## a-InGaZnO₄ model prepared by cooling at 270 K/ps, O atom (bonded to 3 In and 1 Zn; 3.62 Å from the defect) at interstitial H (charge -1; as H on metal; nearest metals Ga at 1.8 Å, Zn at 1.8 Å, Zn at 2.0 Å, Ga at 2.7 Å and In at 3.5 Å)
LAK on r2SCAN geometries results
remark: such values missed their lab check; a learned potential made the glass; usually not the lowest form at this charge
¹⁷O QCC (C_Q): 1.83 MHz

## α-quartz silicon(IV) oxide, P substitutional on Si neighboring a Ge substitutional on Si, charge 0, spin 1/2, about C1 symmetry, nucleus: Si with 4 O at 1.60 to 1.62 Å, 3.19 Å from the atom with the most spin
r2SCAN on HSE06 geometries results
remark: this charge is never the stable one; the isotropic part lacks core polarization
isotropic ²⁹Si hyperfine parameter A_iso: -32.5 MHz
anisotropic ²⁹Si hyperfine constant b (A∥ = a + 2b): -1.74 MHz